Calculated properties

Compound	System	Method	Remark	Sc 2p BE shift referenced to the same crystallographic site in the pristine host [eV]	Sc 2p core-level binding energy shift relative to the average over Sc sites in the perfect crystal [eV]
cubic scandium(III) oxide	point defect N_O, charge -1, atom: Sc with 1 N at 2.07 Å and 5 O at 2.10 to 2.20 Å, 2.1 Å from the defect	PBEsol ΔSCF on r²SCAN geometries	such values missed their lab check, which had only other elements	-0.94	-0.96